Calculated properties

the noncentrosymmetric orthorhombic Pca2₁ polymorph of Hf0.5Zr0.5O2 (ε = +1% (biaxial), (101) film, Hf16Zr16O64 SQS supercell, uniform P reversal, spacer and polar layers trading places) was studied in r2SCAN (remark: not checked against measurements), where its switched charge density along c divided by two (P_s) equals 49.3 μC/cm².

Within PBEsol ΔSCF on r2SCAN+rVV10 geometries, an F atom (in F6Mo; bonded to Mo; accepting an H bond from O; one of 4 alike) of reacted MoF6 (turned into F6MoO (with O from the slab, on Ga)) on GaN(0001), with OH on three in four of the top Ga atoms and H2O on the rest (coverage 0.95 per nm²) (remark: not checked against measurements; the slab has an unscreened polarization field; the surface is metastable, as it has a lower form; other products may be lower) is found to have a F 1s binding energy shift relative to F bonded to Mo in gas-phase MoF6 of -3.27 eV.

Within optB88-vdW//rev-vdW-DF2, Mo(CH2CHCH2)3(CH2CHCH)* on O-precovered Mo(110), 9.1 O nm⁻² (in-plane cell area 1.75 nm²) (remark: the same calculation in rev-vdW-DF2 missed its lab check on clean surfaces) is found to have an energy of formation from Mo(s), CH4(g) and H2(g) of 10.69 eV and a shift in adsorption energy vs. the clean surface (positive if weaker) of 3.04 eV.

A substitutional Cl impurity at the C site adjacent to a substitutional Ti impurity at the Si site in 4H-SiC (space group P6_3mc, #186) (4H polytype, charge 0, spin 1/2, on the quasi-cubic site of C and the quasi-cubic site of Si, about Cs symmetry, nucleus: C with 4 Si at 1.87 to 1.89 Å, 4.05 Å from the atom with the most spin, mean of 2 alike) was studied in r2SCAN on HSE06 geometries (remark: the ground state is unsure; in a test radical the isotropic part was over 25% off the all-electron value), where its ¹³C isotropic hyperfine parameter a_iso equals 16.6 MHz and its anisotropic ¹³C HFC A_aniso (A∥ = A_iso + 2A_aniso) equals 1.02 MHz.

A C atom (bonded to H and 2 C; C-C 1.41 Å; one of 4 alike) of intact adsorbed aniline on AlN(0001) surface with three F atoms per four surface Al atoms (1.00 nm⁻² coverage) was studied in HSE06 ΔSCF on r2SCAN+rVV10 geometries (remark: not checked against measurements; the slab has an unscreened polarization field; a bond of the surface opens), where its C 1s XPS chemical shift vs. C bonded to H and 2 C in gaseous aniline, mean of 4 such atoms equals 1.29 eV.

gaseous [ZnBr2]2 (name: zinc dibromide dimer) was studied in G0W0@ωB97X-D3(BJ)//ωB97X-D3(BJ) (remark: not checked against measurements), where its IE of occupied level 8, numbered from the top with degenerate levels merged equals 12.7 eV, its IE of occupied level 9, numbered from the top with degenerate levels merged equals 14.0 eV, its IE of occupied level 10, numbered from the top with degenerate levels merged equals 14.4 eV, its IE of occupied level 11, numbered from the top with degenerate levels merged equals 18.5 eV, its IE of occupied level 12, numbered from the top with degenerate levels merged equals 23.8 eV and its IE of occupied level 13, numbered from the top with degenerate levels merged equals 24.9 eV.

V_O near the Al2O3/InAs(001) interface (In-terminated InAs) (0.4 Å into the amorphous Al2O3 from interface 1, the upper cation-terminated (001) face of InAs against Al2O3, total charge 0, reaction: the O vacancy + H2 → 2 H on its cations) was studied in r2SCAN (remark: one path at one site in one model; the H2 is bound to the site; an end point may not be fully relaxed; may include a change elsewhere in the stack; the path dips below its start; the reactants have a lower arrangement; not checked against measurements), where its energy of the initial state with respect to the neutral site plus free H2 equals 0.47 eV.

An O atom (bonded to 1 In and 2 Ga; 2.68 Å from the defect) at an O vacancy (charge 0; the missing O was bonded to 1 In and 2 Ga; nearest metals Ga at 1.8 Å, In at 1.8 Å, Ga at 2.6 Å, Ga at 3.3 Å and Ga at 3.3 Å) in amorphous In-Ga-Zn oxide (In:Ga:Zn = 1:4:1) was studied in LAK on r2SCAN geometries (remark: such values missed their lab check; a learned potential made the glass), where its C_Q(¹⁷O) equals -4.26 MHz.

Within r2SCAN, Si_2O≡Si dangling bond near the Si(001)/SiO2 interface (1.2 Å into the Si from interface 1, total charge 0, reaction: Si-F + H2O → Si-OH + HF) (remark: one path at one site in one model; not checked against measurements) is found to have a forward reaction barrier of 1.55 eV, a backward barrier of 1.10 eV and an energy change of the reaction (products minus reactants) of 0.44 eV.

A C atom (in C2F3O2; bonded to 2 O and C) of reacted CF3COOH (split into C2F3O2 (on Cu) and H (on O)) on clean Cu2O(111) slab (0.81 nm⁻² coverage) was studied in PBEsol ΔSCF on r2SCAN+rVV10 geometries (remark: not checked against measurements; another termination may be more stable; the surface is metastable, as it has a lower form; includes a rearrangement of the slab; other products may be lower; less sure, as electrons probably drifted into a level that the hole pulls down), where its C 1s core-level shift (CLS) from the line of C with bonds to 2 O and to C in gas-phase CF3COOH equals -3.30 eV.

Within r2SCAN+rVV10, rock-salt GaN co-doped with 12.5 at.% Zn and 4.17 at.% W (cation basis) (cell and ions relaxed to zero stress, single Ga40Zn6W2N48 SQS cell) is found to have a cell volume normalized per cation site of 19.06 Å^3.

Within r2SCAN, an O atom (bonded to 1 In and 3 Zn; 3.49 Å from the defect) at interstitial H (charge +1; as a hydroxyl; nearest metals In at 2.5 Å, Zn at 2.6 Å, In at 2.6 Å, Zn at 2.7 Å and Zn at 2.8 Å) in amorphous In-Ga-Zn oxide (In:Ga:Zn = 2:1:3) (remark: not checked against measurements; a learned potential made the glass; without the cell's charged background, about 0.2 eV higher per unit of positive charge; with the core hole its sign may differ) is found to have an O 1s XPS binding energy shift (initial-state approximation) referenced to the mean of all O sites in the defect-free film of 0.10 eV and an O 1s BE shift (initial state only, same atom, defective minus pristine) of 0.04 eV.

Within HSE06 ΔSCF on r2SCAN geometries, a substitutional Ta impurity at the Hf site adjacent to a vacant Hf site in ordered Hf0.5Zr0.5O2 (space group Pc, #7) (polar orthorhombic phase, Hf and Zr in alternate (001) planes, charge -1, atom: O with 1 O at 1.48 Å and 1 Zr at 2.14 Å, 1.7 Å from the defect) (remark: such values missed their lab check) is found to have a ΔE_B(O 1s) relative to the same site in the perfect lattice of 1.30 eV and an O 1s core-level binding energy shift relative to the average over O sites in the perfect crystal of 1.06 eV.

Within r2SCAN, AlN with 6.25% cation-site Si doping compensated by 2.08% cation-site vacancies in the layered-hexagonal (h-BN-type) phase, layers held planar (epitaxially strained to the (0001) plane of the wurtzite phase at -1% biaxial strain, single Al44Si3N48 SQS) (remark: not checked against measurements) is found to have a cell parameter a of 3.067 Å and a c of 4.516 Å.

Within rev-vdW-DF2, the reaction MoO(OH)Br2* + H* → MoOBr2* + H2O* on Si-terminated Mo5Si3(110) (remark: this method puts whole depositions too far uphill) is found to have a reaction energy with each species adsorbed separately of 0.85 eV.

The etch step *HfCl2 + HCl(g) → *HfCl2-Cl + H (on 1 O), where Cl is shared with Hf (HCl splitting its H-Cl bond; once the site has reacted with 2 HCl) on adsorbate-free m-HfO2(001) (surface area of 1.06 nm² per cell) was studied in r2SCAN+rVV10 (remark: not checked against measurements; the surface is metastable, as it has a lower form), where its reaction energy from the separated reactants to the product equals -1.06 eV.

InGaZnO4 (space group R3m) doped with 1.4×10²¹ cm⁻³ Y on 11.1% of the Zn sites (layered Ga/Zn ordering, periodically repeated neutral impurities, r2SCAN lattice of the pure host crystal, spin-orbit coupling not included) was studied in TASK on r2SCAN geometries (remark: the same calculation in HSE06 missed its lab check), where its rigid-band optical mass m*_opt along c of the undoped crystal at matched electron density equals 0.557 mₑ and its optical effective mass normal to c of the undoped host at the same electron density in the rigid-band approximation equals 0.444 mₑ.

Within RPBE//rev-vdW-DF2, the Al(CH3)2* fragmentation step giving Al(CH3)* + CH3* on an Rh(100) slab (remark: the saddle is mainly another motion than the bond's breaking) is found to have an E_a from the adsorbed reactant of 0.14 eV.

A substitutional F impurity at the O site adjacent to a substitutional Y impurity at the Zr site in monoclinic ZrO2 (charge -1, spin 1/2, on the O site with 3 Zr at a mean 2.09 Å, about C1 symmetry, nucleus: Zr with 7 O at 2.06 to 2.25 Å, 3.4 Å from the atom with the most spin) was studied in HSE06 (remark: hardly checked against measurements for such a metal; much of the isotropic part may be the PAW potential's error; the isotropic part is numerically unsure by about 3 MHz; the orbital term is left out, and may be large; the isotropic part lacks core polarization), where its ⁹¹Zr hyperfine interaction tensor eigenvalue closest to zero equals -3.67 MHz, its ⁹¹Zr principal hyperfine coupling constant of intermediate magnitude equals -7.04 MHz and its ⁹¹Zr principal hyperfine coupling constant of largest magnitude equals -7.46 MHz.

Within LC-ωPBE-D3(BJ)/SMD//B3LYP-D4, the aqueous etch step in which water breaks the Si-O bond of the Sn-silicate cluster Si(OH)3-OSn(OH)3 with the aid of H3PO4 (3 additional explicit water molecules, 1 M etchant, associative mechanism) (remark: this method missed its lab check; the change with temperature is unreliable; the metal has fewer neighbors than in many solids, so may react far more easily than its film; the metal may hold too few waters; forms with a further bridge, which can be much lower, were left out) is found to have a log10 of the reaction rate per bond in 1/s from the Eyring equation at 80 °C with 1 M etchant of 1.5 and a log10 of the reaction rate per bond in 1/s from the Eyring equation at 160 °C with 1 M etchant of 3.5.

cyclo[C(CH3)CH(SiI2)CHCHCH] adsorbed on Sc/Si-terminated ScSi(010) (axes c < a < b) was studied in r2SCAN+rVV10//rev-vdW-DF2 (remark: the same calculation in rev-vdW-DF2 missed its lab check; some starts fell apart, so it may be short-lived), where its formation energy referenced to gas-phase CH4, SiH4, HI and H2 equals 2.80 eV.

Hf–O bond cleavage in Hf(OH)3-OHf(OH)3 (HfO2 cluster model) by HO2⁻ in aqueous solution with the anion's O–O bond left intact (plus 3 explicit H2O, etchant conc. 1 M, route beginning with attachment of the incoming group to the metal) was studied in ωB97M-V/SMD//B3LYP-D4 (remark: this method missed its lab check; includes the metal's uptake of water; the metal may hold too few waters; forms with a further bridge, which can be much lower, were left out), where its relative electronic energy of the third intermediate, uncleaved bond and a newly bound group other than H2O on the metal, referenced to the infinitely separated reactants equals -238.1 kJ/mol, its electronic energy ΔE of transition state 4 (Hf–O bond rupture) referenced to the free reactants equals -186.4 kJ/mol and its electronic energy ΔE of the product complex referenced to the free reactants equals -193.3 kJ/mol.

Within r2SCAN ΔSCF, an In atom (neighbours O at 2.07, 2.08, 2.12, 2.17 and 2.21 Å; nearest metal In at 3.12 Å; 2.23 Å from the defect) at an O vacancy (charge +2; the missing O was bonded to 3 In; nearest metals In at 2.0 Å, In at 2.1 Å, In at 2.2 Å, In at 3.4 Å and In at 3.6 Å) in In2O3 in the amorphous state (remark: not checked against measurements; a learned potential made the glass; without the cell's charged background, about 0.2 eV higher per unit of positive charge) is found to have an E_B(In 3d) − ⟨E_B(In 3d, defect-free film)⟩ of 0.06 eV.

Within r2SCAN, N replacing S at a full screw dislocation in ZnS (space group F-43m, #216) (Burgers vector 1/2⟨110⟩, line along ⟨110⟩, core structure: shuffle set, in the middle of a six-membered ring, one defect per 15.2 Å of line) is found to have a nearest-neighbor distance of N in bulk, q = -1 of 1.95 Å and a Löwdin atomic charge on N in the bulk (q = -1) of -1.64 e.